Formula, Case, Theory, Remark, Result
amorphous SiO2 surface with 4.1 OH groups per square nanometer, "reaction O-H* + SiH2I2 → O-SiHI2* + H2 (first ligand exchange), simulation cell of area 1.45 nm²", r²SCAN+rVV10, not checked against measurements; one patch of a glass that a learned potential made, "adsorption energy before reaction (negative if bound) -0.70 eV; reaction energy (from the separated reactants to the separated products) -1.15 eV; reaction energy (from the separated reactants to the separated products, at the best site found) -1.40 eV; reaction energy (from the separated reactants to the adsorbed products, before desorption) -1.23 eV; desorption energy of the gaseous product 0.08 eV"
"H-Si(100) surface (2×1, 1 H on each dimer atom)", "etch step (*Si)2(*SiH)SiF + HF(g) → (*Si)2SiF2 + *SiH2 (HF breaking the Si-Si dimer bond; doped with P; P in place of a subsurface Si, two bonds from the site), in-plane cell area of 1.18 nm²", RPBE//r²SCAN+rVV10, "not checked against measurements; a state is metallic, and so sensitive to the k-mesh", adsorption energy before reaction (negative if bound) -0.06 eV